formula, symmetry, functional, ΔE_hull [meV per atom], E_coh per atom [eV per atom], ρ_calc [g/cm³]
rhombohedral Rb4La3CeSe8, "R-3m, No. 166", r²SCAN+rVV10, 0.0, 4.69, 4.75